First-principles data

HfGeSi₄N₈ (R3m) by r2SCAN+rVV10 → volume per atom 9.4 Å³ per atom
TaTe₄ (tantalum tetratelluride), (110) film, about 9 Å thick by GGA-PBEsol → workfunction 4.09 eV
NbCl₄ (niobium tetrachloride) (C2/m) by PBE+D3(BJ) → mean separation ⟨d⟩ between niobium and its 6 closest neighbors 2.420 Å
W₃S₄Se₂, Sb substitutional on Se in a sheet, 25% Sb by GGA-PBEsol (remark: doubtful) → workfunction 5.69 eV
ScZr3Si4 (Imm2), (100) surface, 7.6 Å film by LDA → computed VBM–CBM gap 0.00 eV
HfZrC2 (R-3m), B substituting for C, 1 in 14 by LDA → electronic density of states near the Fermi level (within about 0.4 eV) 0.175 states/eV per atom
In2PSb (R-3m), (11-20) surface, 8.0 Å film by rev-vdW-DF2 → electronic density of states near the Fermi level (within about 0.2 eV) 0.467 states/eV per atom
ordered Hf₀.₅Ti₀.₅N (P4/mmm), (110)-oriented surface, 8.7 Å film by r²SCAN (remark: doubtful: it includes the strain energy of another functional's geometry) → specific surface energy 1.54 J/m²